Computed values

Within LDA, the (0 1 0) Hf2Ti7 surface (space group Amm2, no. 38) (13.6 Å thick) is found to have a work function φ of 4.51 eV.
Within GGA-PBEsol, the (0 1 0) CoWP surface (space group Pnma, no. 62) (7.5 Å thick) is found to have a near-Fermi-level density of states (DOS, window half-width ≈ 0.2 eV) of 1.003 states/eV per atom.
Within PET-MAD-S 1.6 (machine-learned potential), HfZr3Si4C8 (space group Cm, no. 8) is found to have an arithmetic mean of the Voigt and Reuss shear moduli of 51.74 GPa, a Hill Young's modulus EH of 140.7 GPa, a highest Gamma-point phonon wavenumber of the calculated cell of 891.7 cm⁻¹, a mixing energy relative to HfSiC2 and ZrSiC2 in the Cm structure of 5.643 meV per atom, a Poisson's ratio (Hill) of 0.360 and a longitudinal wave velocity of the polycrystalline aggregate of 6.631 km s⁻¹.
the (0 1 0) ordered Si0.5Ge0.5 surface (space group Cm, no. 8) (7.9-Å-thick slab passivated with hydrogen) was studied in BLYP, where its ionization potential equals 4.47 eV.
Within r²SCAN, the (11-20) wurtzite InSb surface (9.2 Å thick) is found to have a calculated minimum direct band gap of 1.341 eV. As measured, bulk InSb (cubic, F-43m) has a band gap of 0.18 eV (300 K).
Within GGA-PBEsol, Cs3RbBa4I12 (space group Pm, no. 6) is found to have a mean atomic volume of 47.4 Å^3/atom.
Within GGA-PBEsol, a (110) film of FeRh (about 8 Å thick, with Mg for the outermost Fe) is found to have an avg. NN distance rNN of 2.505 angstrom, a distance between the outermost atomic planes of 6.955 angstrom and a substituent–host nearest-neighbor distance in the film of 2.621 angstrom.
Within PBE+D3(BJ), phosphorus incorporated on the selenium sublattice (P_Se) (6-fold site) in ordered Sb2Se1.5Te1.5 (space group P-1, no. 2) (1 out of 9) is found to have a substitution energy E_sub of 1.05 eV.